When TiTa3NbC5 [Cm] is calculated with r2SCAN meta-GGA, the density of states within about 0.4 eV of the Fermi energy is 0.285 states/eV per atom.

When a (112̄0)-oriented surface of Co₃PtCu₃ [No. 160] (film 6.4 angstroms in thickness) is calculated with DFT (PBEsol), the density of states within about 0.2 eV of the Fermi energy is 0.997 states/eV per atom, the DOS spin polarization near EF is -66.73 % and the highest spin moment of any atom is 1.942 Bohr magnetons.

We ran DFT (PBEsol) on a (010)-oriented surface of Cs₂Cu₂SSe [No. 38] (film 8.0 angstroms in thickness) and found that its ionization potential (IP) is 2.8 eV.

When the point defect Li_Cu in TaCo₄Cu [No. 216] (1 of 4 replaced) is calculated with DFT (PBEsol), the substitution energy is 0.1 eV.

When NbPtS4 [P-3m1] is calculated with rVV10, the density of states within about 0.4 eV of the Fermi energy is 0.343 states/eV per atom.

When a (101̄0)-oriented surface of ZrTiMn₄ [No. 164] (film 8.3 angstroms in thickness) is calculated with DFT (PBEsol), the geometric slab thickness excluding atomic radii is 7.134 Å.

We ran PET-OMat-S (machine-learned potential) on the point defect Ni_Zn in Ti₂RuZn [No. 123] (1 of 8 replaced) and found that its substitution energy is -0.2 eV.

When a sheet of Nb2WS5Se [Cm] (1 layer) is calculated with r2SCAN+D3(BJ), the cleavage energy is 0.5 J/m^2.

We ran DFT (PBEsol) on Ta substituting for Mo in VMoO5 [P4/n] (1 in 4) and found that its density of states within about 0.4 eV of the Fermi energy is 0.256 states/eV per atom, its total magnetization of the cell is 0.000 Bohr magnetons and its highest spin moment of any atom is 0.000 Bohr magnetons.

When the neutral point defect Vac_Ta (next to 12 Fe, 1 Ga and 3 Nb) in Ta₂NbFe₈Ga [No. 156] (36-atom host supercell) is calculated with r2SCAN meta-GGA (remark: doubtful), the density of states within about 0.4 eV of the Fermi energy is 0.881 states/eV per atom, the DOS spin polarization near EF is -1.85 % and the highest spin moment of any atom is 2.156 Bohr magnetons.

We ran HSE06 hybrid DFT on Y₄C₅ [No. 55] and found that its density of states within about 0.4 eV of the Fermi energy is 0.275 states/eV per atom.

We ran HSE06 hybrid DFT on a (001)-oriented surface of Pb₄CdS₅ [No. 71] (film 10.3 angstroms in thickness) and found that its surface energy γ is 0.6 J/m^2.